{"formula": "YIrAl", "sg": "Pnma", "xc": "the Boltzmann equation for a metal (r2SCAN, scaled by Ziman's formula, with PBEsol's spin-orbit correction)", "phonon contribution to the resistivity at 77 K from Ziman's formula with the r2SCAN functional and any spin-orbit coupling (SOC) correction [μΩ cm]": 10.70}
{"formula": "Hf2ZrC2", "sg": "R-3m", "xc": "the Boltzmann equation for a metal (r2SCAN, scaled by Ziman's formula, with PBEsol's spin-orbit correction)", "phonon contribution to the resistivity at 77 K from Ziman's formula with the r2SCAN functional and any spin-orbit coupling (SOC) correction [μΩ cm]": 3.72}
{"formula": "ZrGeSb", "sg": "P4/nmm", "case": "spin-orbit: if heavy", "xc": "the Boltzmann equation for a metal (r2SCAN, scaled by Ziman's formula, with PBEsol's spin-orbit correction)", "phonon contribution to the resistivity at 77 K from Ziman's formula with the r2SCAN functional and any spin-orbit coupling (SOC) correction [μΩ cm]": 3.69}
{"formula": "Ti5Sn3", "sg": "P63/mcm", "xc": "the Boltzmann equation for a metal (r2SCAN, scaled by Ziman's formula, with PBEsol's spin-orbit correction)", "phonon contribution to the resistivity at 77 K from Ziman's formula with the r2SCAN functional and any spin-orbit coupling (SOC) correction [μΩ cm]": 15.80}
{"formula": "ScHfGe4", "sg": "Amm2", "xc": "the Boltzmann equation for a metal (r2SCAN, scaled by Ziman's formula, with PBEsol's spin-orbit correction)", "phonon contribution to the resistivity at 77 K from Ziman's formula with the r2SCAN functional and any spin-orbit coupling (SOC) correction [μΩ cm]": 2.75}
{"formula": "Hf2NbSi2", "sg": "P4/mbm", "xc": "the Boltzmann equation for a metal (r2SCAN, scaled by Ziman's formula, with PBEsol's spin-orbit correction)", "phonon contribution to the resistivity at 77 K from Ziman's formula with the r2SCAN functional and any spin-orbit coupling (SOC) correction [μΩ cm]": 2.17}
{"formula": "HfTaN", "sg": "P4/nmm", "xc": "the Boltzmann equation for a metal (r2SCAN, scaled by Ziman's formula, with PBEsol's spin-orbit correction)", "phonon contribution to the resistivity at 77 K from Ziman's formula with the r2SCAN functional and any spin-orbit coupling (SOC) correction [μΩ cm]": 4.18}
{"formula": "CaRhSn2", "sg": "Cmcm", "xc": "the Boltzmann equation for a metal (r2SCAN, scaled by Ziman's formula, with PBEsol's spin-orbit correction)", "phonon contribution to the resistivity at 77 K from Ziman's formula with the r2SCAN functional and any spin-orbit coupling (SOC) correction [μΩ cm]": 3.79}
{"formula": "NaHf4N5", "sg": "Immm", "xc": "the Boltzmann equation for a metal (r2SCAN, scaled by Ziman's formula, with PBEsol's spin-orbit correction)", "phonon contribution to the resistivity at 77 K from Ziman's formula with the r2SCAN functional and any spin-orbit coupling (SOC) correction [μΩ cm]": 5.04}
{"formula": "PdAuTl2", "sg": "P-3m1", "xc": "the Boltzmann equation for a metal (r2SCAN, scaled by Ziman's formula, with PBEsol's spin-orbit correction)", "phonon contribution to the resistivity at 77 K from Ziman's formula with the r2SCAN functional and any spin-orbit coupling (SOC) correction [μΩ cm]": 2.88}
{"formula": "WRu4Ga3", "sg": "Im-3m", "case": "spin-orbit: if heavy", "xc": "the Boltzmann equation for a metal (r2SCAN, scaled by Ziman's formula, with PBEsol's spin-orbit correction)", "phonon contribution to the resistivity at 77 K from Ziman's formula with the r2SCAN functional and any spin-orbit coupling (SOC) correction [μΩ cm]": 2.81}